transition-state theory on optB88-vdW//r²SCAN+rVV10 run on OH-terminated amorphous SiO₂ (4.1 OH nm⁻²), reaction O-H* + MoF6 → O-MoF5* + HF at a full inhibitor layer of trimethoxy(propyl)silane (bound by Si(nPr)(OMe)3 + H* → SiC5H13O2* + CH4O; 2.8 per nm²), 1.45 nm² cell, gas at 10 Pa (remark: not checked against measurements; one patch of a glass that a learned potential made; the slab has a lower form; with estimated vibrations) finished: log10(net TOF / s⁻¹) at 250 °C, without competing reactions = -19.0, log10(net TOF / s⁻¹) at 400 °C, without competing reactions = -14.6, log10(net TOF / s⁻¹) at 550 °C, without competing reactions = -11.7
transition-state theory on optB88-vdW//r²SCAN+rVV10 run on clean W(110) surface, reaction [S]* + AlCl3 → Cl* + [S]AlCl2* at a full inhibitor layer of butanethiol (bound by BuSH → C4H9* + S* + ½ H2; 2.7 per nm²), 1.48 nm² cell, gas at 10 Pa (remark: not checked against measurements; an unconfirmed saddle; the product can fall back, so it assumes a further step that takes 1 s; with estimated vibrations) finished: log10(net TOF / s⁻¹) at 150 °C, without competing reactions = -11.1, log10(net TOF / s⁻¹) at 250 °C, without competing reactions = -9.0, log10(net TOF / s⁻¹) at 350 °C, without competing reactions = -7.5
transition-state theory on HSE06-D3(BJ)//r²SCAN+rVV10 run on a-Si₃N₄ with an areal density of 4.3 per nm² for NH₂ and 4.3 per nm² for NH, reaction N-H* + Ru(EtCp)(dmpd) → N-Ru(EtCp)* + Hdmpd (Ru(EtCp)(dmpd) = (2,4-dimethylpentadienyl)(ethylcyclopentadienyl)ruthenium) at a full inhibitor layer of butanal (bound by butanal → C4H8O*; 0.9 per nm²), 1.16 nm² cell, gas at 10 Pa (remark: not checked against measurements; crowded by its periodic images; from a constrained structure, not a true saddle; its edge-sharing tetrahedra may be unusually reactive; one patch of a glass that a learned potential made; the slab has a lower form; with estimated vibrations) finished: log10(net TOF / s⁻¹) at 150 °C, without competing reactions = -8.5, log10(net TOF / s⁻¹) at 250 °C, without competing reactions = -7.0, log10(net TOF / s⁻¹) at 350 °C, without competing reactions = -6.0